First-principles data

Formula & Symmetry & Functional & Remark & Hole mass (harmonic mean over directions) [m_e] \\
\hline
K2TlPO4 & Imm2 & HLE17 & doubtful & 1.744 \\